Experiment gives CeO2 (cubic, Fm-3m) a formation enthalpy of -1090 kJ/mol, or -3.766 eV/atom. We ran GGA-PBE on ceria [#141] and found that its formation energy is -3.3 eV per atom.
When AgZn<sub>2</sub> [#194] is calculated with PET-OMAD-S (machine-learned potential), the formation energy is -0.1 eV per atom.
We ran SevenNet-l3i5 (machine-learned potential) on Al<sub>3</sub>FeCo<sub>2</sub>Ni<sub>2</sub> [#107] and found that its formation energy is -0.5 eV per atom.
We ran r²SCAN on Hf<sub>2</sub>Ti<sub>2</sub>NbN<sub>5</sub> [#44] (remark: doubtful: it includes the strain energy of another functional's geometry) and found that its formation energy is -1.7 eV per atom.
We ran r²SCAN on L12 PdPt<sub>3</sub> and found that its formation energy is 0.0 eV per atom.
Experiment gives CuInSe2 (I-42d) a formation enthalpy of -200 kJ/mol. When copper indium diselenide [#160] is calculated with GGA-PBEsol, the formation energy is -0.4 eV per atom.
When Bi<sub>4</sub>SSe<sub>5</sub> [#12] is calculated with DFT-LDA (remark: doubtful: it includes the strain energy of another functional's geometry), the formation energy is -0.4 eV per atom.
We ran GGA-PBE on SrNi<sub>2</sub>Ge<sub>2</sub> [#139] and found that its formation energy is -0.5 eV per atom.
We ran GGA-PBEsol on Ta<sub>2</sub>VN<sub>3</sub> [#174] and found that its formation energy is -1.3 eV per atom.
When Ca<sub>2</sub>PbSnO<sub>6</sub> [#12] is calculated with LAK (remark: doubtful: it includes the strain energy of another functional's geometry), the formation energy is -2.2 eV per atom.
When CdSn<sub>3</sub>O<sub>4</sub> [#38] is calculated with DFT-LDA, the formation energy is -1.2 eV per atom.
We ran r²SCAN on PbCdSnTe<sub>3</sub> [#8] (remark: doubtful: it includes the strain energy of another functional's geometry) and found that its formation energy is -0.4 eV per atom.
We ran GGA-PBE on Y<sub>2</sub>Sc<sub>3</sub>N<sub>5</sub> [#12] and found that its formation energy is -1.8 eV per atom.
When In<sub>2</sub>TeSe [#8] is calculated with PET-MAD-S 1.6+D3(BJ) (machine-learned potential), the formation energy is -0.6 eV per atom.
We ran GGA-PBEsol on Mg4SnGeO4Se4 [Cm] and found that its formation energy is -1.4 eV per atom.
We ran GGA-PBE on Hf<sub>5</sub>Zr<sub>2</sub>N<sub>7</sub> [#166] and found that its formation energy is -1.7 eV per atom.
We ran PBE+D3(BJ) on Zn<sub>2</sub>SSe [#26] (remark: doubtful: it includes the strain energy of another functional's geometry) and found that its formation energy is -0.8 eV per atom.
We ran GGA-PBE on PbSiGe<sub>2</sub> [#160] and found that its formation energy is 0.2 eV per atom.
When Al3As2P [Cmc21] is calculated with GGA-PBE, the formation energy is -0.5 eV per atom.
When LaYP<sub>2</sub>O<sub>8</sub> [#119] is calculated with GGA-PBEsol, the formation energy is -3.1 eV per atom.
We ran PET-OMat-S (machine-learned potential) on Y<sub>2</sub>ScInN<sub>4</sub> [#139] and found that its formation energy is -1.3 eV per atom.
When InTe (I4/mcm) is measured, the formation enthalpy is -17.2 kcal/mol, or -0.373 eV/atom (298 K). We ran r2SCAN+D3(BJ) on InTe [P63/mmc] and found that its formation energy is -0.4 eV per atom.
When ZrNiSi2 [Pmn21] is calculated with DFT-LDA (remark: doubtful: it includes the strain energy of another functional's geometry), the formation energy is -0.7 eV per atom.
We ran LAK on Ga<sub>5</sub>N<sub>2</sub>PSbAs [#8] (remark: doubtful: it includes the strain energy of another functional's geometry) and found that its formation energy is -0.2 eV per atom.